wurtzite InP, +1.6% [1-100] uniaxial strain | GFN1-xTB (tight binding) | lowest zone-centre optic mode frequency (negative when imaginary) 46.20 cm-1
cubic ordered BaZr0.5Ti0.5O3 (space group Fm-3m), +3% [001] uniaxial strain | PET-OMAD-S (machine-learned potential) | E(ε) − E(0) 8.689 meV atom⁻¹ | stress along the uniaxial loading direction (positive for tension) 6.638 GPa
YLuTa2O8 (space group C2) | HSE06@PBE | calculated smallest direct gap 6.096 eV
tetragonal CaTiO3 (calcium titanium oxide) (space group P4mm) | WC | calculated energy gap 2.2 eV; vs expt.: CaTiO3 (perovskite): band gap = 3.5 eV (approximate value)